BaSi4O9 in P321, Be interstitial / r2SCAN, against HSE06's band edges / deepest defect transition level, from the nearer of the VBM and CBM: 1.50 eV
MgIn2SnAs4 in I-42m, Ge substituting for As / r2SCAN+rVV10, against HSE06's band edges / deepest defect transition level, from the nearer of the VBM and CBM: 0.29 eV / EA − EV: 0.29 eV / classical barrier for nonradiative carrier capture: 0.97 eV / acceptor PL peak energy: 0.55 eV
In3GaSb4 in P-43m, interstitial H / r2SCAN+rVV10, against HSE06's band edges / deepest defect transition level, from the nearer of the VBM and CBM: 0.04 eV / donor level below the CBM: 0.04 eV / EA − EV: 0.35 eV / defect formation energy of interstitial hydrogen in the +1 charge state for EF at the top of the valence band: 1.52 eV
Tl2Mg3Cl8 in C2/m, S substituting for Cl / r2SCAN+rVV10, against HSE06's band edges / deepest defect transition level, from the nearer of the VBM and CBM: 1.85 eV / donor level below the CBM: 4.06 eV / EA − EV: 1.85 eV / classical barrier for nonradiative carrier capture: 1.70 eV / acceptor PL peak energy: 2.42 eV